Calculated properties

Formula & Symmetry & Case & Method & Remark & Isotropic part of the ²⁹Si hyperfine tensor [MHz] & Anisotropic ²⁹Si hyperfine constant b (A∥ = a + 2b) [MHz] \\
\hline
diamond cubic elemental silicon & Fd-3m & Ga–Cr complex (Ga_Si–Cr_i), charge +1, spin 2, about Cs symmetry, nucleus: Si with 4 Si at 2.33 to 2.41 Å and 1 Cr at 2.54 Å, 2.54 Å from the atom with the most spin & PBEsol on HSE06 geometries & the isotropic part lacks core polarization & 5.69 & -0.84 \\
4H-carborundum & - & substitutional Ag on the Si site (Ag_Si), 4H polytype, charge 0, spin 3/2, on the hexagonal site of Si, about C3v symmetry, nucleus: Si with 4 C at 1.84 to 1.89 Å, 3.11 Å from the atom with the most spin, mean of 6 alike & PBEsol on HSE06 geometries & the isotropic part lacks core polarization & 3.03 & -0.33 \\